Q: What does DFT (r2SCAN) give for VMo$_{3}$Ge$_{8}$ in Immm?
A: The mean bond length at the V site for 10-fold coordination is 2.686 Å.